{"formula": "rhombohedral Mg2AuCu3", "sg": "R-3m", "xc": "r2SCAN meta-GGA", "resistivity at 300 K [μΩ cm]": 9}
{"formula": "MoSi2-type Au2Al", "xc": "rSCAN", "theoretical band gap [eV]": 0.0, "lab value": "Au2Al (phase not stated): band gap = 0 eV (metallic, no gap)"}
{"formula": "ferroelectric LiNbO3", "sg": "R3c", "xc": "HSE06 hybrid DFT", "theoretical smallest direct gap [eV]": 5.103, "lab value": "smallest direct gap = 3.8 eV (single crystal, optical absorption)"}
{"formula": "HfSnS2Te2", "sg": "P3m1", "xc": "optB88-vdW", "energy of formation [eV per atom]": -0.8}